First-principles data

According to transition-state theory on rev-vdW-DF2//r2SCAN+rVV10, the reaction [C2H3O2]* + Mo(NMe2)4 → NMe2* + [C2H3O2]Mo(NMe2)3 (Mo(NMe2)4 = tetrakis(dimethylamido)molybdenum) at a full inhibitor layer of acetic acid (bound by AcOH + NH2* → C2H3O2* + NH3; 4.3 per nm²), less one molecule per cell, on amorphous Si3N4 surface with 4.3 NH2 nm⁻² and 4.3 NH nm⁻² (1.16 nm² cell, gas at 10 Pa) (remark: not checked against measurements; an unconfirmed saddle; its edge-sharing tetrahedra may be unusually reactive; one patch of a glass that a learned potential made; the slab has a lower form; with estimated vibrations) has a log10 of the rate constant of the reaction from the adsorbed state in s⁻¹ (250 °C) of -12.8.
At the transition-state theory on ωB97M-V//r2SCAN+rVV10 level, the reaction [C4H9S]* + Hf(NMe2)4 → NMe2* + [C4H9S]Hf(NMe2)3 (Hf(NMe2)4 = tetrakis(dimethylamido)hafnium) at a full inhibitor layer of butanethiol (bound by BuSH → C4H9S* + H*; 0.7 per nm²) on SiO2 (amorphous, dried, strained exposed Si, 1.4 free OH/nm²) (1.45 nm² cell, gas at 10 Pa) (remark: not checked against measurements; an unconfirmed saddle; one patch of a glass that a learned potential made; the slab has a lower form; with estimated vibrations) shows a log10 of the rate constant of the reaction from the adsorbed state in s⁻¹ (250 °C) of -4.6.